ScHO₂ [P6₃/mmc]
functional: LDA
calculated band gap: 3.59 eV